DD-RSH-CAM gives B on Hf's site in 1T-HfS2 in P-3m1 (remark: this method missed its lab check) a (+1/-1) thermodynamic transition level above the valence band edge of 0.74 eV and a (+1/-1) thermodynamic transition level below the conduction band edge of 1.31 eV.
transition-state theory on ωB97M(2)//PBE0-D3(BJ) predicts that the gas-phase reaction GaH2(NCO) → GaH + HNCO (remark: not checked against measurements) has a log10 k∞ (s⁻¹) at 200 °C of -14.9, a log10 k∞ (s⁻¹) at 300 °C of -9.8 and a log10 k∞ (s⁻¹) at 400 °C of -6.3.
ωB97M-V//ωB97X-D3(BJ) predicts that gaseous Si(SH)4 (name: tetrakis(sulfanyl)silane) has a change in cation energy upon geometry optimization from the neutral structure of -0.71 eV.
transition-state theory on rev-vdW-DF2//r2SCAN+rVV10 predicts that the ligand transfer F* + AlCl3 → Cl* + AlFCl2, which hands Cl to a top Zr atom (originally bonded to 5 F and 3 O) on fluorinated monoclinic ZrO2(-111), with 18.0 F per nm² (1.33 nm² cell) (remark: r2SCAN+rVV10 missed its lab check on barriers; a higher saddle may lie on the way; the products lie above the transition state; the starting site has a lower form; the surface is metastable, as it has a lower form) has a log10 of the rate per vacant site in s⁻¹ for barrier crossing from the gas phase, 1 Torr and 250 °C of 3.3, a log10 of the rate per vacant site in s⁻¹ for barrier crossing from the gas phase, 1 Torr and 350 °C of 2.8, a log10 k (k in s⁻¹) at 150 °C, starting from the adsorbed state of 3.7, a log10 k (k in s⁻¹) at 250 °C, starting from the adsorbed state of 5.3 and a log10 k (k in s⁻¹) at 350 °C, starting from the adsorbed state of 6.5.